Calculated properties

r2SCAN shifted to the HSE06 gap run on AlCrS3 (Pnma, #62) finished: refractive index at 589 nm (along a) = 2.50, refractive index at 589 nm (along b) = 2.64, refractive index at 589 nm (along c) = 2.52